Simulation summary

| crystal | space group | case | method | remark | result | measured |
|---|---|---|---|---|---|---|
| free-standing (111) slab of polar orthorhombic (Pca21) HfO$_2$ with 2 cation layers | - | P$_s$ along c, 1 × (F⁻ adsorbed on the + face, F replacing O on the − face) per cell of area 45 Å² | one-shot HSE06 on r2SCAN+rVV10 orbitals and geometries | not checked against measurements | surface energy (mean of both faces, relative to the crystal and free HF and H2O at 0 K) 0.76 J/m²; energy relative to the bulk monoclinic (P21/c) phase and free HF and H2O at 0 K 603.5 meV per cation; energy of the crystal that it was cut from relative to the bulk monoclinic (P21/c) phase 71.9 meV per cation; energy change from the bare film (per pair of charges put on the faces, taking up HF and giving off H2O, negative if favorable) -2.639 eV; change in ionisation energy from the bare film (from the bulk band edge, mean of both faces) 0.30 eV | - |
| isolated slab with 6 metal-atom layers built from bulk P21/c ZrO$_2$ in the (001) orientation | - | each surface carrying 1 added HCl per 27 Å² | PBEsol on r2SCAN+rVV10 geometries | not checked against measurements | surface energy (mean of both faces, relative to the crystal and free HCl at 0 K) 0.43 J/m²; energy relative to the bulk monoclinic (P21/c) phase and free HCl at 0 K 119.2 meV per cation; energy change from the bare film (per HCl taken up, negative if favorable) -1.877 eV | - |
| a free-standing (100) film of 12 cation layers cut from rock salt (Fm-3m) ZnO | - | bare | r2SCAN on r2SCAN+rVV10 geometries | not checked against measurements | surface energy (mean of both faces) 0.82 J/m²; energy relative to the bulk wurtzite (P63mc) phase 280.8 meV per cation; energy of the crystal that it was cut from relative to the bulk wurtzite (P63mc) phase 203.3 meV per cation; magnitude of the difference between its faces' vacuum levels 0.00 eV | - |
| Al$_2$Cu | I4/mcm | (111) face, outer planes as cut: Al/Cu2/Al/Al2 at depths of 0.0/0.2/0.4/1.0 Å, axes: 6.0 × 6.0 × 4.9 Å | r2SCAN+rVV10//rev-vdW-DF2 | not checked against measurements; in this method the crystal is unstable against its neighbouring phases | surface energy (at mid-range chemical potentials) 1.51 J/m² | - |
| free-standing (100) slab of antipolar orthorhombic (Pbca) Hf$_{0.5}$Zr$_{0.5}$O$_2$ with 6 cation layers | - | indexed on a 10.0 × 5.2 × 5.1 Å cell, Hf and Zr in alternate planes, in-plane lattice relaxed, with areas as cut, bare | HSE06 on r2SCAN+rVV10 geometries | not checked against measurements | surface energy (mean of both faces) 1.82 J/m²; energy relative to the bulk monoclinic (P21/c) phase 558.4 meV per cation; energy of the crystal that it was cut from relative to the bulk monoclinic (P21/c) phase 55.4 meV per cation; magnitude of the difference between its faces' vacuum levels 0.00 eV | - |
| NiSi$_2$ | - | (021) face, fluorite structure, unreconstructed, terrace ending in a whole Si-Ni-Si layer, vicinal to (111), second lowest-energy edge termination in PBEsol at midway chemical potentials, whose least coordinated atom is Ni with 4 neighbours, with 1 fewer Si atom per period than the crystal and its terraces would have | LDA on rescaled PBEsol geometries | not checked against measurements | surface energy (chemical potentials midway between the pure elements' limits) 1.66 J/m² | - |
| Ru | P6$_3$/mmc | (4-1-30) face, vicinal surface without reconstruction, (10-10) terraces ending in two closely spaced planes, edge termination ranked second in stability by PBEsol, whose most undercoordinated atom is 5-coordinate Ru | DFT (PBEsol) | not checked against measurements | surface energy 3.75 J/m² | - |
| NiSi | Pnma | (102) face, outer planes as cut: Si/Si/Ni/Si at depths of 0.0/0.1/0.3/0.4 Å, axes: 5.2 × 3.4 × 5.6 Å | r2SCAN+rVV10//rev-vdW-DF2 | not checked against measurements | surface energy (at mid-range chemical potentials) 2.70 J/m² | - |
| unsupported (10-10) nanosheet of 6 cation layers taken from the wurtzite polymorph of GaN (P6_3mc) | - | 2×1 in-plane cell, uptake of 2 H$_2$O per face per 33 Å² | LDA on r2SCAN+rVV10 geometries | the same calculation in r2SCAN+rVV10 missed its lab check | surface energy (mean of both faces, relative to the crystal and free H2O at 0 K) -0.66 J/m²; energy change from the bare film (per H2O taken up, negative if favorable) -2.656 eV | - |
| PdAl | P213 | (110) surface, outer planes as cut: Al/AlPd/Pd/Pd at depths of 0.0/0.7/1.4/1.7 Å | optB88-vdW//rev-vdW-DF2 | not checked against measurements | surface energy 1.71 J/m² | - |
| a free-standing (100) film of 6 cation layers cut from brookite (Pbca) TiO2 | - | indexed on a 9.2 × 5.4 × 5.1 Å cell, bare | HSE06 on r2SCAN+rVV10 geometries | not checked against measurements | surface energy (mean of both faces) 0.98 J/m²; magnitude of the difference between its faces' vacuum levels 0.00 eV | - |
| IrSi | Pnma | (101) face, outer planes as cut: Si/Si/Si/Ir2 at depths of 0.0/1.0/1.5/1.7 Å, axes: 5.6 × 3.3 × 6.3 Å | rev-vdW-DF2 | not checked against measurements | surface energy (at mid-range chemical potentials) 2.46 J/m²; surface energy (Si-poor limit) 2.68 J/m²; surface energy (Si-rich limit) 2.24 J/m² | - |
| freestanding (001)-oriented film of θ-phase Al$_2$O$_3$ (C2/m, 6 cation layers thick) | - | indexing cell 11.8 × 2.9 × 5.6 Å, surface cell 2×1, HF coverage per face: 3 per 34 Å² | LDA on r2SCAN+rVV10 geometries | not checked against measurements | surface energy (mean of both faces, relative to the crystal and free HF at 0 K) -1.24 J/m²; energy relative to the bulk α (corundum, R-3c) phase and free HF at 0 K -92.4 meV per cation; energy of the crystal that it was cut from relative to the bulk α (corundum, R-3c) phase 127.8 meV per cation; energy change from the bare film (per HF taken up, negative if favorable) -2.758 eV | - |
| TiN | Fm-3m | (100) face, non-reconstructed | DFT (PBEsol) | not checked against measurements | surface energy 1.51 J/m² | - |
| TiSi | Pnma | (001) face, outer planes as cut: Si/Ti/Ti/Si at depths of 0.0/0.1/1.4/1.5 Å, axes: 6.5 × 3.6 × 5.0 Å | r2SCAN+rVV10//rev-vdW-DF2 | not checked against measurements | surface energy 2.70 J/m² | - |
| Pb | Fm-3m | (223) surface, unreconstructed, vicinal to (111) | r2SCAN+rVV10 on rescaled PBEsol geometries | not checked against measurements | surface energy 0.50 J/m² | Pb (fcc, Fm-3m): mean surface energy 0.61 J/m² (best value, extrapolated to 0 K) |
| AlCu | C2/m | (111) face, outer planes as cut: Cu/Al/Al/Cu2 at depths of 0.0/0.7/0.8/1.1 Å, axes: 12.1 × 4.1 × 6.9 Å | optB88-vdW//rev-vdW-DF2 | not checked against measurements | surface energy 1.49 J/m² | - |
| Al3Ti | I4/mmm | (103) surface, outer planes as cut: Al/Ti/Al/Al at depths of 0.0/0.6/1.1/1.7 Å, axes: 3.8 × 3.8 × 8.6 Å | rev-vdW-DF2 | not checked against measurements | surface energy (at mid-range chemical potentials) 2.35 J/m²; surface energy (Al-poor limit) 2.31 J/m²; surface energy (Al-rich limit) 2.39 J/m² | - |
| a free-standing (0001) film of 3 cation layers cut from wurtzite (P63mc) AlN | - | 2×2 cell, with 3 × (OH⁻ added on the positive face and H⁺ added on the negative face) per 33 Å² cell | r2SCAN+rVV10 | not checked against measurements | surface energy (mean of both faces, relative to the crystal and free H2O at 0 K) -0.08 J/m²; energy relative to the bulk wurtzite (P63mc) phase and free H2O at 0 K -27.3 meV per cation | - |
| ScSi | Cmcm | (010) face, outer planes as cut: Si/Sc/Sc/Si at depths of 0.0/0.6/2.8/3.3 Å, axes: 4.0 × 9.9 × 3.7 Å | RPBE//rev-vdW-DF2 | not checked against measurements | surface energy 1.49 J/m² | - |
| Al$_5$W | P6$_3$22 | (10-10) face, outer planes as cut: Al3W/Al4/Al3W/Al2 at depths of 0.0/1.4/2.9/4.2 Å | optB88-vdW//rev-vdW-DF2 | not checked against measurements | surface energy 1.98 J/m² | - |
| MoSi$_2$ | I4/mmm | (101) face, outer planes as cut: Mo/Si/Si/Mo at depths of 0.0/1.0/2.0/3.0 Å, axes: 3.2 × 3.2 × 7.9 Å | optB88-vdW//rev-vdW-DF2 | not checked against measurements | surface energy (at mid-range chemical potentials) 3.57 J/m² | - |